Computed values

LAK on r2SCAN geometries gives an O atom (bonded to 1 In and 3 Zn; 3.32 Å from the defect) at an O vacancy (charge +2; the missing O was bonded to 4 Zn; nearest metals Zn at 2.2 Å, Zn at 2.3 Å, Zn at 2.5 Å, Zn at 2.6 Å and Zn at 2.7 Å) in amorphous In-Ga-Zn oxide (In:Ga:Zn = 1:3:6) (remark: such values missed their lab check; a learned potential made the glass) a ¹⁷O quadrupolar coupling constant C_Q of 2.17 MHz.

LAK on r2SCAN geometries predicts that an O atom (bonded to 4 In; 3.51 Å from the defect) at an O vacancy (charge +2; the missing O was bonded to 3 In; nearest metals In at 2.2 Å, In at 2.3 Å, In at 2.3 Å, In at 3.6 Å and In at 3.6 Å) in amorphous In-Ga oxide (In:Ga = 3:1) (remark: such values missed their lab check; a learned potential made the glass) has a ¹⁷O quadrupolar coupling constant C_Q of 1.47 MHz.

r2SCAN with semicore states predicts that an O atom (bonded to 2 In and 1 Ga at 1.88 to 2.14 Å) in amorphous indium-gallium oxide (2:1 In:Ga) (defect-free, melt-quenched sample 2) (remark: such values missed their lab check; a learned potential made the glass) has a ¹⁷O quadrupolar coupling constant C_Q of 5.98 MHz.

LAK on r2SCAN geometries predicts that an O atom (bonded to 2 In and 2 Ga; 2.81 Å from the defect) at an O vacancy (charge 0; the missing O was bonded to 3 In and 1 Ga; nearest metals In at 1.7 Å, Ga at 1.8 Å, In at 2.4 Å, In at 2.6 Å and Zn at 3.3 Å) in amorphous InGaZnO4 of low density (5.53 g/cm³) (remark: such values missed their lab check; a learned potential made the glass) has a ¹⁷O quadrupolar coupling constant C_Q of 3.06 MHz.

HSE06 on r2SCAN geometries predicts that an O atom (bonded to 1 In and 3 Ga; 3.34 Å from the defect) at interstitial H (charge +1; as a hydroxyl; nearest metals Ga at 2.3 Å, Zn at 2.4 Å, Ga at 2.5 Å, Ga at 2.9 Å and In at 3.3 Å) in amorphous 2:1:2 indium-gallium-zinc oxide (remark: such values missed their lab check; a learned potential made the glass; includes a lasting rearrangement of the glass) has a ¹⁷O quadrupolar coupling constant C_Q of -2.32 MHz.

r2SCAN with semicore states predicts that an O atom (bonded to 4 Zn at 1.94 to 2.12 Å) in amorphous Ga-Zn oxide (Ga:Zn = 1:2) (defect-free, quenched sample 1) (remark: such values missed their lab check; a learned potential made the glass) has a ¹⁷O quadrupolar coupling constant C_Q of 5.04 MHz.

HSE06 on r2SCAN geometries gives an O atom (bonded to 2 Ga; to 3 Ga and 1 Zn without the defect; 3.93 Å from the defect) at an O vacancy (charge +2; the missing O was bonded to 3 Ga; nearest metals Ga at 2.0 Å, Ga at 2.1 Å, Ga at 2.2 Å, Zn at 2.7 Å and Zn at 3.1 Å) in amorphous In-Ga-Zn oxide (In:Ga:Zn = 1:2:1) (remark: such values missed their lab check; a learned potential made the glass) a ¹⁷O quadrupolar coupling constant C_Q of -4.43 MHz.

r2SCAN with semicore states gives an O atom (bonded to 1 Ga and 3 Zn at 1.89 to 2.04 Å) in amorphous In-Ga-Zn oxide (In:Ga:Zn = 2:1:1) (defect-free, quenched sample 4) (remark: such values missed their lab check; a learned potential made the glass) a ¹⁷O quadrupolar coupling constant C_Q of -3.00 MHz.